## amorphous Al2O3 between TaN(001) electrodes with 4.8 more O per nm², Ta atom (bonded to 5 N at 2.06 to 2.32 Å and 1 F at 2.21 Å; bonded to the added F; in the electrode's outer plane) at F on O's site (2.1 Å into the amorphous Al2O3 from the electrode's outer plane) in a stack
LAK ΔSCF on r²SCAN geometries results
remark: atoms' shifts narrowly missed their lab check; one small model of the interface; the stack has a lower, rebuilt form
core-level Ta 4f binding-energy shift (relative to the same atom without the defect): -0.24 eV